Computed values

Calculations on the (0 0 1) face of Y6Se5 (yttrium selenide) in C2/m, monoclinic (2 Se termination above 3 Y) with r2SCAN+rVV10 yield a vacuum work function of 4.7 eV.
Calculations on the (0 1 -1) face of IrP3O9 in P-1, triclinic (O termination above P) with r²SCAN yield a vacuum work function of 7.5 eV.
Calculations on the (1 0 3) face of ZrTiAs (zirconium titanium arsenide) in I4/mmm, tetragonal (As termination above Zr) with r²SCAN yield a vacuum work function of 4.2 eV.
With r²SCAN, we obtain for the (1 1 0) face of Sc4C3 (scandium carbide) in I-43d, cubic (a half layer of C termination above C and Sc) a vacuum work function of 3.7 eV.
With r²SCAN, we obtain for the (0001) face of ScNi5 intermetallic in P6/mmm, hexagonal (3 Ni termination above ScNi2) a vacuum work function of 4.8 eV.
With r2SCAN+rVV10, we obtain for the (1 0 0) face of Th3P4-type La3Te4 (a half layer of Te termination above 2 La) a vacuum work function of 2.9 eV.
With r2SCAN+rVV10, we obtain for the (001) surface of Ag2ZnSnTe2S2 in Fmm2 (ending in 2 Te over Sn) a vacuum work function of 4.8 eV.
Calculations on the (0 1 1) face of WMoFeB2 (tungsten molybdenum iron boride) in Imm2, orthorhombic (Fe termination above WB) with r²SCAN yield a vacuum work function of 4.0 eV.
With r²SCAN, we obtain for the (0 0 1) face of Mg4Ag2In5 intermetallic in P2/m, monoclinic (MgIn termination above In) a vacuum work function of 4.0 eV.
With r²SCAN, we obtain for the (001) surface of LiPrGe2 in Pnma (ending in Ge over Pr) a vacuum work function of 3.4 eV.
With r²SCAN, we obtain for the (11-20) surface of Zr2Co12P7 in P-6 (ending in Co over ZrP (out of Zr2P), Co, CoP and CoP) a vacuum work function of 4.1 eV.
With r²SCAN, we obtain for the (010) surface of Dy3Fe2Si3 in Cmcm (ending in 2 Dy over 2 Si) a vacuum work function of 2.7 eV.
Calculations on the (1 1 1) face of Mg5In3 intermetallic in Fmmm, orthorhombic (a half layer of Mg termination above In, Mg and In) with r²SCAN yield a vacuum work function of 3.8 eV.
With r²SCAN, we obtain for the (10-11) face of La2Ni2SbAs in P-6m2, hexagonal (a half layer of La termination above Ni) a vacuum work function of 2.8 eV.
With r²SCAN, we obtain for the (10-11) face of La7Pd3 intermetallic in P6_3mc, hexagonal (La (out of 3 La) termination above LaPd2) a vacuum work function of 2.6 eV.
Calculations on the (1 1 1) face of BaRh2 intermetallic in Fd-3m, cubic (a half layer of Rh termination above Ba) with r²SCAN yield a vacuum work function of 2.0 eV.